Simulation summary

ordered Hf0.5Zr0.5O2 in #4, Na_{Zr} center, ordered alloy, chemical potentials referenced to the elemental phases; rev-vdW-DF2 with HSE06 band edges (remark: not checked against measurements); formation energy ΔEf with the Fermi level at the center of the bandgap: 6.51 eV; preferred defect charge q with the electron chemical potential at mid-gap: -3 e